First-principles data

According to vdW-DF-C09, the N<sub>C</sub> defect in Hf<sub>2</sub>TlC MAX phase (1 in every 8 substituted) has a density of states within about 0.4 eV of the Fermi energy of 0.268 states/eV per atom.

At the DFT (PBEsol) level, the Os<sub>Ru</sub> defect in EuRu<sub>2</sub>P<sub>2</sub> (space group I4/mmm) (1 in every 10 substituted) shows a density of states within about 0.4 eV of the Fermi energy of 1.222 states/eV per atom, a near-E<sub>F</sub> spin polarization of 71.90 %, a total spin moment m<sub>s</sub> of the cell of 33.8 μB and a largest single-site spin moment (m<sub>max</sub>) of 6.676 μB.

According to SG4, a neutral Ni vacancy (5-fold site) in HfNi2Si2 (space group P4/nmm) (40-atom cell) has a density of states within about 0.4 eV of the Fermi energy of 0.487 states/eV per atom.

According to DFT (PBEsol), the Pb<sub>Sb</sub> defect in YPd<sub>6</sub>Sb (space group P4/mmm) (1 in every 4 substituted) has a density of states within about 0.4 eV of the Fermi energy of 0.395 states/eV per atom.